Computed values

Calculations on AlIn2N3 (P3m1) (at 5 GPa) with vdW-DF-cx yield a mean atomic volume of 13.6 Å^3/atom. Calculations on Hg2SnSiAs4 (I-4) with r²SCAN+D3(BJ)-ATM yield a mean atomic volume of 25.9 Å^3/atom. Calculations on phosphonium bromide (P4/nmm) (+4.5% shear strain between [100] and [001]) with LDA yield a computed band gap of 3.87 eV. Calculations on InZr5 (Cmmm) with PET-OMat-S (machine-learned potential) yield a lowest zone-center optical phonon frequency (negative if imaginary) of 105.4 cm-1.